Calculated properties

transition-state theory on r2SCAN+rVV10 with PBEsol's prefactor predicts that a single copper adatom on copper (100) with titanium on a quarter of the top-layer lattice sites (remark: not checked against measurements; the added element's arrangement is assumed) has a hop frequency per pathway in the easiest direction at 25 °C of 68 s⁻¹, a hop frequency per pathway in the easiest direction at 100 °C of 10000 s⁻¹, a hop frequency per pathway in the easiest direction at 250 °C of 3.2e+06 s⁻¹ and a hop frequency per pathway in the easiest direction at 400 °C of 7.8e+07 s⁻¹.